DFT results

compound, case, theory, remark, result
"aqueous conversion of [CrO(O2)2(OH)]⁻ (roughly pentagonal pyramidal, singlet, ligand bound by 4 O) to [CrO2(HO2)(O2)]⁻ (trigonal bipyramidal, singlet, ligand bound by 3 O, protonated at O)", "balanced by liquid water; ligand, in any protonation state: peroxide", r2SCAN-D4/SMD//B3LYP-D4 with no outer waters, not checked against measurements, standard Gibbs free energy change at 25 °C -0.1 kJ/mol
"slab model of the antipolar orthorhombic Pbca HfO2 (100) surface (free-standing, 6 cation layers)", "indexing cell: 10.0 × 5.2 × 5.0 Å, supercell: 2×1, surfaces: bare", r2SCAN+rVV10, not checked against measurements, "distance between cation planes 1 and 2, counting inward from the surface (average of top and bottom faces) 2.429 Å; distance between cation planes 2 and 3, counting inward from the surface (average of top and bottom faces) 2.673 Å; distance between cation planes 3 and 4, counting inward from the surface (average of top and bottom faces) 2.311 Å"
the gas-phase dissociation TiCl2(NMe2)2 → TiCl(NMe2)2 + Cl, -, r2SCAN-D4//ωB97X-D3(BJ), not checked against measurements, bond dissociation energy at 0 K 4.74 eV
interstitial B at the Σ5 (310)[001] symmetric tilt grain boundary in RuAl with the CsCl structure, one solute per 0.84 nm² of boundary area, RPBE, not checked against measurements, "segregation energy of the most favorable segregation site, with respect to an interstitial site in bulk RuAl (negative for binding) -1.27 eV"
a-InGaZnO4:O_i, "at a site where it rests at charge 0 as a peroxide ion, with O bonded to Zn at 2.05 Å, Ga at 2.07 Å, and O bonded to Ga at 1.95 Å, Zn at 2.10 Å, In at 2.28 Å, Fermi level at the conduction band minimum, against ½O2", r²SCAN, "a learned potential made the glass; not checked against measurements, and a related check on crystals missed; a single hole may be bound too weakly; one site in one model", E^f (q = -1) -0.17 eV
clean (110) facet of W, "reaction Hf(NMe2)4 → C8H23HfN4* + H* (by C-H scission; Hf(NMe2)4 = tetrakis(dimethylamido)hafnium) at a full inhibitor layer of isopropanol (bound by iPrOH → C3H7O* + ½ H2; 4.0 per nm²), less one molecule per cell,, simulation cell cross-section 1.48 nm²", r2SCAN+rVV10, not checked against measurements, reaction energy from the separated reactants to the adsorbed products -0.88 eV
hydrogen-terminated Ge(001)-2×1 surface, "reaction Si2H6(g) + H* → SiH3* + SiH4(g) (exchange with a surface group; the two bonds swap partners) at a surface Ge atom, periodic surface cell, 2.56 nm²", ωB97M-V//r2SCAN+rVV10 with a CCSD(T) cluster correction, not checked against measurements, "energy of adsorption before reaction, with negative values for bound states -0.50 eV; reaction energy after desorption of the gaseous product, relative to the separated reactants -0.49 eV; reaction energy from separated reactants to adsorbed products, before desorption -0.73 eV; product desorption energy 0.24 eV"
uncovered (110) face of molybdenum, "surface Mo atom (bonded to 10 Mo, and to Ga of the adsorbate; 0.1 Å below the adsorbate-free surface's top heavy atom; one of 3 alike) beside reacted GaEt3 (split into C4H10Ga (on Mo) and C2H5 (on Mo)), surface coverage 0.89 nm⁻²", PBEsol ΔSCF on r2SCAN+rVV10 geometries, "its lab check passed, but had no case like this; other products may be lower", Mo 3d5/2 XPS peak position on a Fermi-referenced binding-energy scale calibrated with one measured line 227.55 eV; Mo 3d5/2 binding energy shift relative to the substrate peak -0.34 eV